Nb(110) on corundum-type Al<sub>2</sub>O<sub>3</sub>(01−12)
functional: r²SCAN+rVV10
spacing: 2.05 Å

Al(001) on AlF3(11−20) (rhombohedral trifluoride structure)
functional: r²SCAN+rVV10
spacing: 3.00 Å

Sn(100) on SrSnO<sub>3</sub>(001)
functional: r²SCAN+rVV10
spacing: 1.92 Å

Os(0001) on CuAlO<sub>2</sub>(01−12)
functional: r²SCAN+rVV10
spacing: 2.03 Å

Cr(110) on CaZrO3(001) (orthorhombic perovskite structure)
functional: r²SCAN+rVV10
spacing: 1.45 Å

Fe(110) on SrMoO<sub>4</sub>(112)
functional: r²SCAN+rVV10
spacing: 1.13 Å

Ni(111) on tetragonal zirconia-type HfO<sub>2</sub>(001)
functional: r²SCAN+rVV10
spacing: 1.67 Å

Rh(001) on YVO<sub>4</sub>(100)
functional: r²SCAN+rVV10
spacing: 1.57 Å